Calculated properties

Calculations on Zn5MgSTe3Se2 (Pm, #6) with M08-HX yield a calculated band gap of 4.3 eV.